formula  case  theory  remark  result
Ta at the Σ19 (331) symmetric tilt grain boundary about [1$\bar{1}$0] in fcc Cu  0.9 solute atoms/nm²  DFT (PBEsol)  the same calculation in r2SCAN missed its lab check  most negative segregation energy among the sites, from the most stable site in bulk Cu (negative = attractive) -0.53 eV
interphase-boundary diffusion of Ag along coincidence-matched Cu(111)/Ta-terminated WC-prototype TaN(0001)  surface cell ratio 4:3, misorientation 30°, ε1 = -0.6% and ε2 = -0.6% in TaN  r2SCAN meta-GGA  this method missed its lab check; an idealized interface  solute segregation energy from the preferred site in bulk copper (negative for binding) -0.02 eV
Cl diffusion along the coincidence interface of Cu(111) with Al-terminated wurtzite AlN(0001)  surface cell ratio 13:9, misorientation 13.9°, ε1 = -2.2% and ε2 = -2.2% in AlN  DFT (PBEsol)  the same calculation in r2SCAN missed its lab check; an idealized interface  solute segregation energy from the preferred site in bulk copper (negative for binding) -1.59 eV